First-principles data

compound  space group  functional  Frohlich binding (hole) [meV]  Frohlich binding (electron) [meV]
MgZnTe2  I-42d  r²SCAN  24  12